C12H24N2O2 in P21/c / r²SCAN+rVV10 shifted to the HSE06 gap / refractive index at long wavelengths 1.61 / electronic permittivity 2.59 / refractive index at 589 nm 1.62 / birefringence at long wavelengths 0.021 / birefringence at 589 nm 0.023 / Abbe number 69